DFT results

At the PBEsol level, the (100) surface of HfRuSi (Pnma) (thickness t = 15.9 Å) shows a work function φ of 4.77 eV.
According to r2SCAN+SOC, the (110) surface of Pt<sub>5</sub>Zn (P4/mmm) (thickness t = 9.7 Å) has a work function φ of 5.43 eV.
According to GAM, the (010) surface of CaIrIn<sub>2</sub> (Cmcm) (thickness t = 10.4 Å) has a work function φ of 2.70 eV.
According to HSE06, a (0001)-cut slab of TaAlSi (~11 Å thick) has a work function φ of 4.00 eV.
According to MS1, a (010)-cut slab of CrIrNi (film thickness ~8 Å, plane indexed on the ordered lattice) has a work function φ of 5.22 eV.
At the r2SCAN level, the (010) surface of LaY<sub>2</sub>RhPd<sub>2</sub>Sn<sub>3</sub> (Amm2) (thickness t = 19.4 Å) shows a work function φ of 3.23 eV.
According to PBEsol, a (001)-cut slab of Hf<sub>2</sub>Ta<sub>3</sub> (~9 Å slab cut parallel to {433} of the cubic parent structure, with Zr occupying the outermost Hf sites) has a work function φ of 3.35 eV.
At the OFR2 level, the (100) surface of MgNi2P2 (I4/mmm) (7.6 Å film) shows a work function φ of 4.39 eV.
At the r2SCAN+SOC level, the (11-20) surface of YCuP (P-6m2) (5.8 Å film) shows a work function φ of 3.78 eV.
At the PBEsol level, the (110) surface of Sc3RhGa2 (P4/mmm) (4.6 Å film) shows a work function φ of 3.70 eV.
At the PBEsol level, the (110) surface of HfPdCu (P4/mmm) (4.7 Å film) shows a work function φ of 4.24 eV.
According to PBEsol, a (110)-cut slab of PdSn (~10 Å thick) has a work function φ of 4.47 eV.